Simulation summary

compound	symmetry	case	theory	electronic density of states near the Fermi level (within about 0.2 eV) [states/eV per atom]	mean in-plane normal stress in the tension-positive convention [GPa]
NiGaZn2	No. 123	biaxially strained by +1% in the (001) plane	PBE	0.388	0.804